Formula; Space group; Case; Functional; Calculated bandgap energy [eV]; observed
monoclinic V4K2O11; No. 12; no spin; r2SCAN+U; 2.93; -
KCaF3; Pm-3m; -; HSE06; 8.38; KCaF3 (Pnma): band gap = 10.86 eV